Calculated properties

crystal	symmetry	system	theory	cubic anharmonicity of the forces at classical thermal amplitudes as a percentage of the harmonic term	percentage of the inverse lifetime of heat-carrying phonons due to four-phonon collisions	coherence contribution to lattice thermal conductivity in percent
InCrSbO6	No. 102	T = 300 K	r²SCAN+U	14	3	4
Sr5As2OSe	Cmc21	at 300 K	r²SCAN+rVV10	18	8	17
TbAsSe	Pnma	at 600 K	DFT-r2SCAN	24	14	5
RbTlO2	No. 166	T = 300 K	DFT-r2SCAN	24	9	6
KScSeS	No. 160	T = 600 K	DFT-r2SCAN	27	13	8
Sr2GeAsN	No. 11	T = 300 K	DFT-r2SCAN	18	11	6
TlPt2Se3	P-3m1	at 600 K	DFT-r2SCAN	24	20	10
ZnInGaTeSe3	No. 1	T = 300 K	r²SCAN+rVV10	19	9	1
PrBi2O4I	No. 123	T = 600 K	DFT-r2SCAN	23	23	13
MgInGaTe4	No. 82	T = 600 K	r²SCAN+rVV10	28	15	4
Ba2FeO3F	No. 129	T = 300 K	r²SCAN+U	18	7	7
lithium indium double tungstate (LiInW2O8)	No. 15	T = 300 K	DFT-r2SCAN	14	7	11
trinickel boride (Ni3B)	No. 62	T = 600 K	DFT-r2SCAN	25	13	15
MoTeS	No. 160	T = 300 K	r²SCAN+rVV10	13	3	0.00
RbCu3Se2	P-3m1	at 300 K	r²SCAN+rVV10	26	16	17
GaSe2	No. 1	T = 300 K	r²SCAN+rVV10	19	8	1
Ho2NiB4O10	P21/c	at 300 K	r²SCAN+U	11	4	5
CdSb2	No. 98	T = 300 K	r²SCAN+rVV10	20	14	5
HoGaO3	Pnma	at 300 K	DFT-r2SCAN	14	7	7
strontium dibromide (SrBr2)	No. 62	T = 300 K	r²SCAN+rVV10	25	8	7
La3Cu3Bi4	No. 220	T = 300 K	r²SCAN+rVV10	17	5	9
Ca4MgTe5	R-3m	at 300 K	r²SCAN+rVV10	21	11	8
YNbRh2Bi2	Pmn21	at 300 K	DFT-r2SCAN	15	4	2
double perovskite La2NiPtO6	-	T = 300 K	r²SCAN+U	17	5	7